First-principles data

low-density a-InGaZnO4 model with ρ = 5.53 g·cm⁻³, O atom (neighbours Ga at 1.89 Å (which has 4 O), Ga at 1.90 Å (4 O), Ga at 1.97 Å (4 O); 3.83 Å from the defect) at an O vacancy (charge +2; the missing O was bonded to 2 In and 1 Ga; nearest metals In at 2.5 Å, Ga at 3.0 Å, In at 3.0 Å, Zn at 3.1 Å and In at 3.3 Å) by HSE06 on r2SCAN geometries (remark: such values missed their lab check; a learned potential made the glass) → oxygen-17 quadrupolar coupling C_Q 6.07 MHz, η (EFG) 0.09